Computed values

Calculations on Ba5Sb3 (space group P63/mcm) with r²SCAN yield a site magnetic moment (max.) of 0.06 μB and a μ0M of 0.03 T. With r²SCAN, we obtain for Rh₂ScSi (space group #225) a site magnetic moment (max.) of 0.33 μB, a μ0M of 0.14 T, a spin polarization ratio at the Fermi energy (absolute value) of 32 % and a lowest energy among non-FM spin configurations, referenced to FM of 12 meV per magnetic atom. With GGA-PBE, we obtain for FeHfB₂O₆ (space group #148) a site magnetic moment (max.) of 3.40 μB, a μ0M of 0.45 T and a lowest energy among non-FM spin configurations, referenced to FM of 0.0 meV per magnetic atom. With r2SCAN+U, we obtain for FeCoF₆ (space group #14) a site magnetic moment (max.) of 4.08 μB, a μ0M of 0.00 T and a lowest energy among non-FM spin configurations, referenced to FM of -143 meV per magnetic atom.